1. Zr7Sr2O16 (R-3, #148), Al substituting for Zr, at (0.0, 0.37, 0.89), Wyckoff 18f, defect E_form minimized over allowed chemical potentials: r²SCAN with HSE06 band edges formation energy (EF = Eg/2) 0.49 eV